Computed values

a shorted capacitor of wurtzite Al0.67Sc0.33N (0001) between Ti-ended TiN(111) electrodes, 8 cation planes thick, ordered alloy with zigzag chains of the rarer cation, rock-salt TiN strained to fit the film, abrupt single-domain model, with W in place of the metal of the electrode's first plane at its top interface, at the bottom electrode; RPBE on r2SCAN+rVV10 geometries (remark: the same calculation in r2SCAN+rVV10 missed its lab check; the electrode is strained by up to 5.6%; an electrode reconstructed; includes any change in the interface's bonding); change in electron Schottky barrier height on polarization reversal (P away from minus toward the electrode): -0.95 eV
cubic In₂O₃, complex formed by a tungsten-on-indium substitution and an oxygen self-interstitial (W_In–Oᵢ), charge +1, C1 symmetry, local vibrational mode: the 2nd highest of 5; DFT-r2SCAN (remark: its lab check passed, but had no case like this); harmonic wavenumber ν̃: 735 cm-1; harmonic wavenumber after ¹⁶O → ¹⁸O isotopic substitution of the defect's oxygen: 725 cm-1; harmonic wavenumber after ¹⁶O → ¹⁸O isotope substitution at an O site 2.39 Å from the defect O atom: 718 cm-1
adsorbed N,N′-dimethylacetamidine on the Co/Si-terminated (110) facet of CoSi₂, HMe-amd: N,N'-dimethylacetamidine; detailed balance with unit sticking on rev-vdW-DF2 (remark: this method missed its lab check on binding energies); log10 of the rate constant for desorption in s⁻¹ at 200 °C: 0.3; log10 of the rate constant for desorption in s⁻¹ at 300 °C: 3.7; log10 of the rate constant for desorption in s⁻¹ at 400 °C: 6.0
bare Mo(110), N atom (bonded to H, and to 3 Mo of the surface) of intact adsorbed NH, coverage 0.89 per nm²; r2SCAN on r2SCAN+rVV10 geometries; ground-state Bader charge of N: -1.43 e; Bader atomic charge q(N) in the core-hole final state, hole charge counted: -1.33 e; Bader electrons gained by the adsorbate upon core-hole creation (overestimates the charge transfer): 0.70
ferroelectric orthorhombic HfO₂, complex formed by a tantalum-on-hafnium substitution and a zirconium-on-hafnium substitution (TaHf–ZrHf), charge 0, spin 1/2, about C1 symmetry, nucleus: Zr with 7 O at 2.04 to 2.28 Å, part of the defect, 3.77 Å from the atom with the most spin; DD-PBE0 on HSE06 geometries (remark: not checked against measurements; the electron may be partly the host's own); ⁹¹Zr quadrupole coupling constant CQ: 18.5 MHz
Si, complex formed by a substitutional gold atom and a substitutional carbon atom (AuSi–CSi), most stable configuration of each charge state; DD-r2SCAN; algebraically smallest eigenvalue of Pij, the elastic dipole tensor, in the 0 charge state (positive if the crystal expands): -22.7 eV; second-largest principal component of the elastic dipole tensor for charge state 0 (positive if the defect expands the lattice): -15.1 eV; highest principal component of the elastic dipole tensor, P_max (charge state 0, positive for expansion of the host): -2.6 eV
thermal Rh ALD (precursor: Rh(COD)Cp, reactant: H₂O, substrate: Rh(100)), doses: 10 Pa for 2 s then 100 Pa for 10 s, with 5 s purges, cod: 1,5-cyclooctadiene; a mean-field microkinetic model on optB88-vdW//rev-vdW-DF2 (worse than guessing on published processes) (remark: this model missed its lab check; the model has no sink for the precursor's carbon, so any that stays limits growth; no sign that the precursor is stable; saturation is unsure, as dense layers rebuild the surface); T_max of the ALD window (temperature scan from 50 to 400 °C): 400 °C
amorphous In-Ga-O with In:Ga = 1:2, Ga atom (with a share of the trapped electrons; neighbours O at 1.82, 1.96 and 2.01 Å; nearest metal In at 2.64 Å; 1.63 Å from the defect) at an O vacancy (charge 0; the missing O was bonded to 2 In and 1 Ga; nearest metals Ga at 1.6 Å, In at 1.7 Å, In at 2.7 Å, In at 2.9 Å and Ga at 3.4 Å); DFT-r2SCAN (remark: not checked against measurements; a learned potential made the glass; with the core hole its sign may differ); initial-state gallium 1s core-electron binding energy minus its mean value in the film without defects: 0.22 eV; initial-state Ga 1s core-level binding energy shift relative to the same atom in the defect-free structure: 0.02 eV
ZnO, complex formed by a nitrogen-on-oxygen substitution and a zinc vacancy (NO–VZn), charge -2, Cs symmetry, local vibrational mode: the 2nd highest of 3, mainly a stretch of Zn-N; DFT-r2SCAN; mode kinetic energy fraction on the defect N: 0.85; mode KE fraction on one Zn (1.91 Å from defect N): 0.06; vibration angle of the defect's N atom with respect to the c-axis: 21 °
gas-phase reaction SiHI(CH₃)₂ + HI → SiHI₂CH₃ + CH₄; ωB97X-D3(BJ); length of the first reactant's silicon–carbon bond undergoing reaction: 1.86 Å; Si–C Mayer bond order in the first reactant (reacting bond): 1.14; q_Hirshfeld(Si) in the first reactant: 0.33 e; length of the reacting H–I bond in the second reactant: 1.61 Å; Mayer bond order of the reacting H-I bond in the second reactant: 0.99
hydroxylated anatase TiO2(001), with 4.7 terminal OH per nm², surface O atom (bonded to H and Ti, and to Mg of the adsorbate; donating an H bond to O; 0.3 Å below the adsorbate-free surface's top heavy atom; one of 2 alike) beside the adsorbed product of the step O-H* + MgCp2 → O-Mg(C5H5)* + CpH, coverage 0.78 per nm²; r2SCAN ΔSCF on r2SCAN+rVV10 geometries (remark: its lab check passed, but had no case like this; the real surface's full reconstruction is left out; the product may have lower forms); O 1s core-level binding energy (CLBE, from the surface's pre-adsorption vacuum level, aligned to one measured peak): 536.52 eV; binding energy offset of the oxygen 1s photoemission peak from the substrate's own peak: 0.86 eV; initial-state part of BE(O 1s) − BE(substrate O 1s): -0.16 eV; final-state relaxation term in BE(O 1s) − BE(substrate O 1s): 1.02 eV
gaseous Y(NH2)(NMe2)2, name: amidobis(dimethylamido)yttrium; B2GP-PLYP-D3(BJ)//ωB97X-D3(BJ) (remark: not checked against measurements); vertical IP: 7.53 eV; adiabatic ionisation potential (AIP): 6.98 eV; EA (adiabatic): 0.34 eV; vertical detachment energy (VDE) of the anion: 0.60 eV
pristine copper (100) substrate, N atom (bonded to 2 C and Si, and to Cu of the surface; one of 2 alike) of intact adsorbed SiMe2(NMe2)2, surface concentration Γ = 0.99 nm⁻²; RPBE ΔSCF on r2SCAN+rVV10 geometries (remark: its lab check passed, but had no case like this; the hole is probably overscreened in this small cell); binding energy of the N 1s photoemission line (zero at the Fermi level, calibrated using one measured line): 399.66 eV
product complex of the gas-phase ligand exchange Ti(CH3)Cl3 + Al(N(CH3)2)3 → Ti(N(CH3)2)Cl3 + Al(N(CH3)2)2(CH3), multiplicity = 1; ωB97M-V//ωB97X-D3(BJ) (remark: not checked against measurements); H − H(separated reactants) at 298 K: -181.6 kJ mol⁻¹
gas-phase reaction RuOF₄ + CH₃OH → RuO(CH₃O)F₃ + HF; PW6B95-D3(BJ)//ωB97X-D3(BJ) (remark: the same calculation in ωB97M-V missed its lab check on transition metals' reaction enthalpies); ΔH_rxn at 298 K: -55.5 kJ mol⁻¹
diffusion of F toward the bulk at the Al-terminated θ-CuAl₂(001) surface, F at 1.4 at./nm², from its strongest binding site on the surface to its strongest within 2.15 Å below it; RPBE on rescaled rev-vdW-DF2 geometries (remark: not checked against measurements; not fully relaxed); overall barrier height excluding zero-point energy: 2.40 eV